Calculated properties

marcasite-type FeP$_{2}$; DFT (r2SCAN); K$_{0}$ 188 GPa
GdCo$_{3}$Ni$_{2}$ intermetallic in #191; DFT (r2SCAN); K$_{0}$ 140 GPa
TiNi3 in P63/mmc; DFT (r2SCAN); K$_{0}$ 214 GPa
BaGa2As2O7 in R32; r²SCAN+rVV10; K$_{0}$ 67 GPa
TlNi$_{2}$SbTe$_{2}$ in #194, spin-restricted; DFT (r2SCAN); K$_{0}$ 49 GPa
VSiAs in #129; DFT (r2SCAN); K$_{0}$ 158 GPa
Hf2VW3 in R-3m; DFT (PBE); K$_{0}$ 206 GPa
tetragonal PbTiO$_{3}$; DFT (r2SCAN); K$_{0}$ 73 GPa; vs experiment: bulk modulus 82.4 GPa (tetragonal perovskite, Birch-Murnaghan fit, K0' assumed 4.0, X-ray diffraction compression)